{"formula": "Cu2CdSn", "sg": "P-6m2, #187", "xc": "PBE", "N(E) within ~0.2 eV of E_F [states/eV per atom]": 0.469, "⟨v_F⟩ [10⁵ m/s]": 9.458, "polycrystalline shear modulus in the Voigt-Reuss-Hill approximation [GPa]": 13.73, "Young's modulus (Voigt–Reuss–Hill average) [GPa]": 38.77, "elastic constant C11 [GPa]": 83.64, "elastic constant C12 [GPa]": 71.88}
{"formula": "Ga2AlPSb2", "sg": "P3m1", "xc": "PBEsol", "N(E) within ~0.2 eV of E_F [states/eV per atom]": 0.046, "polycrystalline shear modulus in the Voigt-Reuss-Hill approximation [GPa]": 32.32, "Young's modulus (Voigt–Reuss–Hill average) [GPa]": 81.89, "elastic constant C11 [GPa]": 103.0, "elastic constant C12 [GPa]": 36.43, "elastic constant C13 [GPa]": 31.49}
{"formula": "W3MoSi8", "sg": "Cmmm", "case": "(010) surface, 3.9 Å film", "xc": "PBE", "N(E) within ~0.2 eV of E_F [states/eV per atom]": 1.124}
{"formula": "(101)-oriented TiV4Si3 surface", "sg": "I4/mcm, #140", "case": "d_slab = 10.6 Å", "xc": "PBE", "N(E) within ~0.2 eV of E_F [states/eV per atom]": 0.868}
{"formula": "(100)-oriented Co2Al3 surface", "sg": "C2/m, #12", "case": "d_slab = 11.1 Å", "xc": "PBEsol", "N(E) within ~0.2 eV of E_F [states/eV per atom]": 0.591}
{"formula": "(010)-oriented CoCuSi2 surface", "sg": "Pmc2_1, #26", "case": "d_slab = 11.3 Å", "xc": "AM05", "N(E) within ~0.2 eV of E_F [states/eV per atom]": 0.498}
{"formula": "Co2GaAs", "case": "film with its surfaces parallel to the (001) planes, ≈9-Å-thick layer with the outermost Co substituted by Pt, indices in the ordered crystal's lattice basis", "xc": "revPBE", "remark": "doubtful", "N(E) within ~0.2 eV of E_F [states/eV per atom]": 0.647}
{"formula": "FeCo2Ni2", "case": "film with its surfaces parallel to the (100) planes, ~11 Å thick, indexed on the ordered crystal's axes", "xc": "PBE", "N(E) within ~0.2 eV of E_F [states/eV per atom]": 1.163, "degree of spin polarisation around E_F [%]": -72.94, "maximum local spin moment [μB]": 2.663}
{"formula": "LaFe2AsN", "sg": "Cmcm, #63", "xc": "BLYP", "N(E) within ~0.2 eV of E_F [states/eV per atom]": 0.605}
{"formula": "(100)-oriented Sc2Ni2In surface", "sg": "P4/mbm, #127", "case": "d_slab = 7.1 Å", "xc": "PBE", "remark": "doubtful", "N(E) within ~0.2 eV of E_F [states/eV per atom]": 0.680}
{"formula": "(110)-oriented RhAl3 surface", "sg": "P4/mmm, #123", "case": "d_slab = 4.0 Å", "xc": "WC", "N(E) within ~0.2 eV of E_F [states/eV per atom]": 0.576}
{"formula": "PdNiSi2", "sg": "P2_1/m, #11", "xc": "PBE", "N(E) within ~0.2 eV of E_F [states/eV per atom]": 0.327}